Q: What does HSE06 give for La on Ti's site in a stack of monoclinic HfO2(010) between TiN(001) electrodes with 3.7 more O per nm² (in the electrode's outer plane at interface 1, at a site bonded to 5 N + 1 O, 9.4×10¹³ per cm²) (remark: one site in one model)?
A: The Bader charge of the La atom is 1.94 e.